We ran rev-vdW-DF2 on the reaction Ru(cyclo[CCHCHCHCHCH])* → Ru* + cyclo[CCHCHCHCHCH]* on Ru(10-11) (remark: this method missed its lab check) and found that its reaction barrier measured from the adsorbed reactant is 0.48 eV. We ran optB88-vdW//rev-vdW-DF2 on the dissociation of adsorbed BH3 into adsorbed BH2 and H on B-precovered Mo(110) (23.2 B atoms per nm²) (slab area 1.12 × 10⁻¹⁴ cm² per cell) (remark: the same calculation in rev-vdW-DF2 missed its lab check on clean surfaces' barriers) and found that its reaction barrier measured from the adsorbed reactant is 0.11 eV, its transition-state level on the energy profile, with the gas-phase reactant as zero is -1.79 eV and its difference in gas-referenced transition-state energy between the covered and clean surfaces (covered − clean) is 0.60 eV.